Computed values

Q: What does PBE0-D3(BJ)/SMD//B3LYP-D4 give for the aqueous cleavage of the Si-O bond of Si-OH at a corner of the cage Si4O6, whose other corners bear H (a cluster model of SiO2) by acid hydrolysis with H3O⁺ (3 additional explicit H₂O, etchant at 1 mol L⁻¹, associative reaction path) (remark: this method missed its lab check; probably too high, as the hydronium must stay beside the bond)?
A: The G<sub>rel</sub> of the reactant complex (RC) at 25 °C, with the infinitely separated reactants set to zero is 25.6 kJ/mol, the free energy of the Si–O bond-forming transition state TS1 relative to the isolated reactants at 25 °C is 69.0 kJ/mol, the G(first intermediate, adduct) − G(separated reactants) at 25 °C is 59.0 kJ/mol, the relative free energy of the second transition structure (H transfer) at 25 °C, with the sum of the isolated reactants set to zero is 65.3 kJ/mol, the Gibbs free energy change from the separated reactants to the second intermediate, an adduct, at 25 °C is 64.9 kJ/mol and the G<sub>rel</sub> of the 3rd TS (H transfer, T = 25 °C, zero at separated reactants) is 70.8 kJ/mol.

Q: What does harmonic transition-state theory on RPBE//rev-vdW-DF2 give for CH<sub>3</sub>CH<sub>2</sub>I* → C<sub>2</sub>H<sub>5</sub>* + I* on Mo(110) already carrying 2.9 × 10¹⁴ (CH<sub>3</sub>)<sub>3</sub>CN/cm² (surface cell area 1.75 nm²) (remark: the reactant is unbound in this method, so this means little)?
A: The log10(k<sub>1</sub>/s⁻¹), forward step, T = 200 °C is 6.1, the log10(k<sub>1</sub>/s⁻¹), forward step, T = 300 °C is 7.3 and the log10(k<sub>1</sub>/s⁻¹), forward step, T = 400 °C is 8.0.

Q: What does B3LYP-D4/C-PCM give for the second transition state in the aqueous cleavage of the Ge-Si bond of GeH2-Si on an edge of a ten-atom cage cut from silicon and capped with H, as on a (100) face, with Si elsewhere (a cluster model of SiGe) by OH⁻ (3 further explicit waters, etchant at 1 mol/L, direct path with no adduct; at this point: H transfer)?
A: The length of the Ge–Si bond to the leaving group is 4.232 Å and the imaginary-mode frequency ν<sub>i</sub> (magnitude) is 1652 1/cm.

Task: estimate the HSE06 on r2SCAN geometries result for an O atom (bonded to 3 In and 1 Zn; 3.32 Å from the defect) at an O vacancy (charge 0; the missing O was bonded to 2 In and 2 Zn; nearest metals Zn at 1.5 Å, In at 1.9 Å, In at 2.0 Å, Zn at 2.9 Å and Zn at 3.5 Å) in amorphous In-Ga-Zn oxide (In:Ga:Zn = 5:1:3) (remark: such values missed their lab check; a learned potential made the glass; the structure isn't a minimum in HSE06).
Answer: oxygen-17 quadrupolar coupling C_Q -1.54 MHz

Q: What does ωB97M-V/SMD//B3LYP-D4 give for the transition state in the aqueous oxidation of the Ge-H bond of Ge(GeH3)2(OH)-H (a cluster model of germanium) by HO2⁻ (3 further explicit waters, etchant at 1 mol/L, one-step oxidation; at this point: Ge-O forms, H-O forms, Ge-H breaks, O-O breaks and H transfer) (remark: probably too high, as this functional overestimates saddles with a long O-O bond)?
A: The Ge-H WBO (bond to leaving group) is 0.63, the IAO-derived charge of the germanium center is 0.73 e, the leaving H atom charge (IAO) is -0.04 e and the bond order (Wiberg) of the nascent Ge–O bond is 0.42.

Q: What does HSE give for interstitial H near the interface of Al2O3 on In0.5Ga0.5As(110) (0.1 Å into the In0.5Ga0.5As from interface 2, the lower (110) face of In0.5Ga0.5As against Al2O3, bonded to 1 As at charge +1, bonded to 1 Ga at charge -1) (remark: one site in one model; one charge is only metastable; its depth differs with its charge; this method missed its lab check)?
A: The ε(+1/0) − E<sub>VBM</sub>, In<sub>0.5</sub>Ga<sub>0.5</sub>As is 1.20 eV, the trap depth below the In<sub>0.5</sub>Ga<sub>0.5</sub>As conduction band edge, +1/0 transition is -0.68 eV, the (+1/0) charge transition level above the a-Al<sub>2</sub>O<sub>3</sub> VBM is 4.47 eV, the depth of the (+1/0) defect level below the conduction band edge of amorphous Al<sub>2</sub>O<sub>3</sub> is 0.97 eV, the ε(+1/-1) − E<sub>VBM</sub>, In<sub>0.5</sub>Ga<sub>0.5</sub>As is 0.62 eV and the trap depth below the In<sub>0.5</sub>Ga<sub>0.5</sub>As conduction band edge, +1/-1 transition is -0.10 eV.

Task: estimate the ωB97M-V/SMD//B3LYP-D4 with 12 explicit outer waters and a learned potential's vibrations result for the aqueous conversion of [Ce(C6H6O7)(H2O)5]²⁺ (square antiprismatic, singlet, ligand bound by 1 alcohol O and 2 carboxyl O, protonated at carboxyl O ×2) to [Ce(C6H6O7)(H2O)6]²⁺ (capped square antiprismatic, singlet, ligand bound by 1 alcohol O and 2 carboxyl O, protonated at carboxyl O ×2) (balanced by liquid water; ligand, in any protonation state: citrate) (remark: not checked against measurements; unsure by about 10 kJ/mol).
Answer: standard free energy change ΔG° at 25 °C 31.0 kJ/mol

Q: What does HSE06-D3(BJ)//r2SCAN+rVV10 give for the reaction Zn(C2H5)2(g) → ZnC2H5* + C2H5* (dissociative adsorption) at the two atoms of one dimer (bare As and bare As) on clean GaAs(001)-β2(2×4) (the dimer is a top one, 2.55 nm² cell) (remark: r2SCAN+rVV10 missed its lab check on barriers)?
A: The transition-state energy relative to the adsorbed state is 1.28 eV, the apparent activation energy (TS relative to the separated reactants) is 0.45 eV, the E<sub>a</sub>,rev is 2.01 eV and the ΔE‡_overall, largest rise from any state to a subsequent one is 1.28 eV.

Task: estimate the ωB97M-V/C-PCM//B3LYP-D4 result for the aqueous cleavage of the Ge-Si bond of GeH2-Si on an edge of a ten-atom cage cut from silicon and capped with H, as on a (100) face, with Si elsewhere (a cluster model of SiGe) by OH⁻ (3 extra explicit H2O, [etchant] = 1 M, direct route, no adduct) (remark: this method missed its lab check).
Answer: G<sub>rel</sub> of the reactant complex (RC) at 25 °C, with the infinitely separated reactants set to zero 41.2 kJ/mol, Gibbs energy with respect to the infinitely separated reactants of the intermediate with the bond cleaved and a new group attached to the centre at 25 °C 77.1 kJ/mol, relative free energy of the second transition structure (H transfer) at 25 °C, with the sum of the isolated reactants set to zero 111.0 kJ/mol and ΔG(separated reactants → product complex) at 25 °C 50.3 kJ/mol

Q: What does RPBE//r2SCAN+rVV10 give for the reaction GeH3Cl(g) → GeH3* + Cl* (dissociative adsorption) at the two atoms of one dimer (bare Ge and bare Ge) on otherwise hydrogen-covered germanium (001)-(2×1) surface (2.56 nm² surface cell) (remark: r2SCAN+rVV10 missed its lab check on barriers)?
A: The transition-state energy relative to the adsorbed state is 0.23 eV, the apparent activation energy (TS relative to the separated reactants) is 0.39 eV, the E<sub>a</sub>,rev is 1.62 eV and the ΔE‡_overall, largest rise from any state to a subsequent one is 0.39 eV.

Q: What does GGA-PBEsol give for interstitial O in Pt2Al3 [P-3m1] (having pushed one Pt off its site) (remark: not checked against measurements; a lower pair with a displaced host atom isn't counted)?
A: The relative formation energy of O (most stable site = 0) under extreme Pt-rich conditions, at which a native defect forms at no energy cost is 0.00 eV, the relative formation energy of O (most stable site = 0) under extreme Al-rich conditions, at which a native defect forms at no energy cost is 1.64 eV and the ΔE<sub>f</sub> relative to the most stable O site (midpoint chemical potentials) is 0.51 eV.

Task: estimate the HSE06 ΔSCF on r2SCAN+rVV10 geometries result for a surface Zn atom (bonded to 4 O; 2.6 Å below the adsorbate-free surface's top heavy atom) beside the adsorbed product of the step O-H* + O-AlCl2* → (O)2AlCl* + HCl (earlier: AlCl3 monomer binds at O-H and loses Cl as HCl) on non-crystalline InGaZnO<sub>4</sub> carrying 6.9 OH per nm² of surface (surface coverage 0.86 nm⁻²) (remark: its lab check passed, but had no case like this; one small patch, and a learned potential made the glass; the surface is metastable, as it has a lower form; the product may have lower forms).
Answer: Zn 2p3/2 core-level shift with respect to the substrate line -0.04 eV

Task: estimate the PBE0-D3(BJ)/SMD//B3LYP-D4 result for the aqueous GaF<sub>2</sub>(H<sub>2</sub>O)-OGa(OH)<sub>2</sub>(H<sub>2</sub>O) + H<sub>2</sub>O<sub>2</sub> reaction (Ga–O cleaved, etchant O–O bond preserved, Ga<sub>2</sub>O<sub>3</sub> cluster model) (microsolvated by 3 extra waters, 1 mol/L etchant, metal binds the entering ligand first) (remark: this method missed its lab check; the change with temperature is unreliable; the metal has fewer neighbors than in many solids, so may react far more easily than its film; the metal may hold too few waters; ωB97M-V's barriers on metals are below measured ones; forms with a further bridge, which can be much lower, were left out).
Answer: log10 of the Eyring rate constant per bond (s⁻¹) at 80 °C and 1 M etchant 5.9

Q: What does HSE give for Mn on the Ti site (Mn<sub>Ti</sub>) in tetragonal perovskite BaTiO<sub>3</sub> (remark: the perfect host is probably unstable at 0 K; less sure for a partly filled d or f shell; a charge may not be stable; the host's gap is unsure; this method missed its lab check)?
A: The (−3/−2) defect level above the top of the valence band is 3.31 eV and the (−3/−2) defect level below the bottom of the conduction band is 0.04 eV.

Q: What does r2SCAN+rVV10 give for V_O near the a-HfO<sub>2</sub>/1L-WS<sub>2</sub> interface (6.1 Å into the amorphous HfO2 from interface 1, total charge 0, reaction: the O vacancy + H2 → 2 H on its cations) (remark: one path at one site in one model; the H2 is bound to the site; not checked against measurements)?
A: The energy change from the isolated neutral site and gaseous H<sub>2</sub> to the initial state is 0.11 eV, the TS energy referenced to the separated reactants, neutral site and gas-phase H<sub>2</sub> is 0.18 eV and the formation energy of the final state from the neutral site and gas-phase H<sub>2</sub> is -1.39 eV.

Task: estimate the PW6B95-D3(BJ)//ωB97X-D3(BJ) result for an intermediate of the gas-phase ligand exchange SnCl2 + Al(C2H5)3 → Sn(C2H5)Cl + Al(C2H5)2Cl (singlet, with both the old and the new bonds) (remark: not checked against measurements).
Answer: H − H(separated reactants) at 298 K -96.8 kJ/mol

Task: estimate the transition-state theory with Eckart tunneling on ωB97M-V//ωB97X-D3(BJ) result for the gas-phase protonolysis (CH3C5H4)Pt(CH3)3 + PH<sub>3</sub> → Pt(CH<sub>3</sub>)<sub>3</sub>(PH<sub>2</sub>) + CH3C5H5 (MeCpH: 1-methylcyclopentadiene) (remark: this method missed its lab check on rates).
Answer: decadic logarithm of the reaction rate constant in cm³ per molecule per second at 100 °C in the high-pressure limit -28.6, decadic logarithm of the reaction rate constant in cm³ per molecule per second at 200 °C in the high-pressure limit -25.5, decadic logarithm of the reaction rate constant in cm³ per molecule per second at 300 °C in the high-pressure limit -23.4 and decadic logarithm of the reaction rate constant in cm³ per molecule per second at 400 °C in the high-pressure limit -21.9

Q: What does HSE06 ΔSCF give for an Al atom (bonded to 4 O at 1.71 to 1.86 Å; 2.8 Å from the defect's centre; 0.7 Å into the amorphous Al2O3 from the interface) at an O vacancy (charge +2; 0.5 Å into the amorphous Al2O3 from the interface) in a stack of amorphous Al<sub>2</sub>O<sub>3</sub>/amorphous SiO<sub>2</sub> heterostructure (remark: atoms' shifts narrowly missed their lab check; one small model of the interface; includes a wider rearrangement of the stack; the frozen core made Al's shifts 12% off in test molecules)?
A: The change in the same atom's Al 2p binding energy on introducing the defect is 1.28 eV.

Q: What does binary-encounter-Bethe (BEB) theory on G0W0 levels//ωB97X-D3(BJ) give for gaseous Mo(NtBu)Me (name: (tert-butylimido)(methyl)molybdenum) (remark: not checked against measurements)?
A: The total electron-impact ionization cross section Q<sub>ion</sub>(50 eV) is 23.0 Å², the total electron-impact ionization cross section Q<sub>ion</sub>(70 eV) is 24.0 Å², the total electron-impact ionization cross section Q<sub>ion</sub>(100 eV) is 23.1 Å², the total electron-impact ionization cross section Q<sub>ion</sub>(200 eV) is 18.1 Å², the total electron-impact ionization cross section Q<sub>ion</sub>(500 eV) is 10.5 Å² and the total electron-impact ionization cross section Q<sub>ion</sub>(1000 eV) is 6.35 Å².

Task: estimate the rev-vdW-DF2 result for the decomposition of adsorbed SiF<sub>4</sub> to adsorbed SiF<sub>3</sub> and adsorbed F on silicon-terminated tetragonal WSi<sub>2</sub>(112) with 9.6 preadsorbed fluorine atoms per square nanometer (surface cell area 1.24 nm²) (remark: this method missed its lab check on clean surfaces' barriers; the surface itself rearranges; may include a further rebuilding of the surface).
Answer: energy barrier for the surface reaction from the adsorbed initial state 2.29 eV, apparent activation energy relative to the gas-phase reactant 1.98 eV and TS energy shift, covered minus clean surface, gas-referenced 1.30 eV

Q: What does r2SCAN on HSE06 geometries give for a defect pair of W on the Hf site and Si on the Hf site (W<sub>Hf</sub>–Si<sub>Hf</sub>) in monoclinic HfO<sub>2</sub> [P2<sub>1</sub>/c] (charge state 0, total spin 1, approximate point group C1)?
A: The integrated spin density summed over all Hf sites is 0.07 electrons, the integrated spin density summed over all O sites is 0.43 electrons, the integrated spin density summed over all Si sites is 0.01 electrons and the integrated spin density summed over all W sites is 1.49 electrons.

Task: estimate the BEEF-vdW on rev-vdW-DF2 geometries result for an ordered monolayer of the phosphonic acid C6H7O3P (R-PO(OH)2 → RPO3H* + H*, R = phenyl, H* on a surface anion) on bare tetragonal SrTiO3(001), SrO-ended (3.3 molecules/nm², 1 per cell) (remark: this kind of calculation missed its lab check; such changes were mostly too negative; protons moved, so the layer isn't quite the equation's product).
Answer: surface-dipole contribution to the work function change on coating (vacuum-level step, no band bending) 2.61 eV

Task: estimate the r²SCAN result for vacancy-mediated Hf diffusion in Nb<sub>2</sub>N [P-31m] (substitutional on the Nb site, paired with V_Nb) (remark: not checked against measurements).
Answer: solute–vacancy binding enthalpy at 0 K (positive when the pair is bound) 0.01 eV

Task: estimate the HSE result for a defect pair of Zr on the Si site and Zr on the Si site (Zr<sub>Si</sub>–Zr<sub>Si</sub>) in α-quartz SiO<sub>2</sub> [P3<sub>2</sub>21] (charge +1, spin 1/2, about C1 symmetry, nucleus: Si with 4 O at 1.59 to 1.63 Å, 3.5 Å from the atom with the most spin).
Answer: spin density integrated over the atom's Voronoi cell 0.000 electrons and d-orbital spin population in the atom's PAW sphere 0.001 electrons

Task: estimate the TASK result for the H-decorated V_Ga near the Al<sub>2</sub>O<sub>3</sub>/GaN(0001) interface (0.8 Å inside GaN from interface 1, Al<sub>2</sub>O<sub>3</sub>/GaN on the (0001) Ga face) (remark: one site in one model; the same calculation in HSE06 missed its lab check).
Answer: ε(-1/-2) − E<sub>VBM</sub>, GaN 1.21 eV

Q: What does harmonic transition-state theory on r2SCAN+rVV10//rev-vdW-DF2 give for loss of one Br atom from adsorbed MoO<sub>2</sub>Br<sub>2</sub> to the surface, forming MoO<sub>2</sub>Br* and Br*, on Si-terminated Mo<sub>5</sub>Si<sub>3</sub>(110) (remark: the same calculation in rev-vdW-DF2 missed its lab check on barriers; the barrier may be too low, as DFT didn't follow the whole path; it probably has a faster way to split)?
A: The log10(k<sub>1</sub>/s⁻¹), forward step, T = 200 °C is 7.1, the log10(k<sub>1</sub>/s⁻¹), forward step, T = 300 °C is 8.2, the log10(k<sub>1</sub>/s⁻¹), forward step, T = 400 °C is 9.0, the log10 k<sub>b</sub> (s⁻¹ per site, unit coverages) at 300 °C is 1.2 and the log10 of the fraction of gas-phase collisions with the surface that lead to reaction at 300 °C is 0.0.

Q: What does ωB97M-V/SMD//B3LYP-D4 give for the rupture of the Si–N linkage upon H<sub>2</sub>PO<sub>4</sub>⁻ attack on Si(NH<sub>2</sub>)(OH)<sub>2</sub>–NHSiH<sub>3</sub> (a molecular model of silicon nitride) in aqueous media (3 additional explicit H₂O, etchant at 1 mol L⁻¹, associative reaction path) (remark: this method missed its lab check)?
A: The G<sub>rel</sub> of the reactant complex (RC) at 25 °C, with the infinitely separated reactants set to zero is 4.3 kJ/mol, the free energy of the Si–O bond-forming transition state TS1 relative to the isolated reactants at 25 °C is 22.3 kJ/mol, the G(first intermediate, adduct) − G(separated reactants) at 25 °C is -29.8 kJ/mol, the relative free energy of the second transition structure (H transfer) at 25 °C, with the sum of the isolated reactants set to zero is 5.3 kJ/mol, the Gibbs free energy change from the separated reactants to the second intermediate, an adduct, at 25 °C is -3.3 kJ/mol and the G<sub>rel</sub> of the 3rd TS (Si-N bond-breaking step, T = 25 °C, zero at isolated reactants) is 9.3 kJ/mol.

Task: estimate the r2SCAN+rVV10 result for a single layer of SnS-type SnGeSeTe with Ge and Te in the upper sublayer and Sn and Se in the lower sublayer (with no polar displacement, on the polar form's lattice) (remark: not checked against measurements).
Answer: E<sub>tot</sub> w.r.t. the polar form 103.15 meV per 4-atom cell

Q: What does r²SCAN give for SiC [F-43m] (under equibiaxial tensile strain in the (111) plane, relaxed along the normal)?
A: The mean in-plane Cauchy stress at a biaxial strain of 24% is 46.9 GPa and the mean in-plane Cauchy stress at a biaxial strain of 26% is 45.9 GPa.

Q: What does PBEsol on r2SCAN+rVV10 geometries give for a shorted capacitor of polar (Pca21) ZrO2 (001) between Ti-ended TiN(111) electrodes (8 cation planes thick, rock-salt TiN strained to fit the film, abrupt single-domain model, polarization counted from cubic fluorite, with 1/2 O removed and 1/2 F added for each outermost cation at its top interface) (remark: not checked against measurements; a band edge is near the Fermi level in r2SCAN+rVV10, so carriers may spill into the film; electrons in the film probably pin an interface's barrier)?
A: The difference in average electron barrier height of the two interfaces (polarization up minus down) is 0.22 eV.

Q: What does ωB97M-V//ωB97X-D3(BJ) give for the bimolecular gas-phase addition step HF + RuO<sub>4</sub> → RuO<sub>3</sub>(OH)F (remark: not checked against measurements; a species has a lower, rearranged form)?
A: The ΔH<sub>rxn</sub> at 298 K is 84.9 kJ/mol, the reaction Gibbs free energy (T = 100 °C, p = 1 bar) is 130.9 kJ/mol, the reaction Gibbs free energy (T = 200 °C, p = 1 bar) is 143.4 kJ/mol, the reaction Gibbs free energy (T = 300 °C, p = 1 bar) is 155.8 kJ/mol and the reaction Gibbs free energy (T = 400 °C, p = 1 bar) is 168.1 kJ/mol.

Q: What does RPBE ΔSCF on r2SCAN+rVV10 geometries give for an O atom (bonded to H and C, and to Pd of the surface) of intact adsorbed iPrOH on clean (111) surface of palladium (surface coverage 0.95 nm⁻²)?
A: The O 1s core-level binding energy relative to E<sub>F</sub> (calibrated against one experimental peak) is 532.33 eV.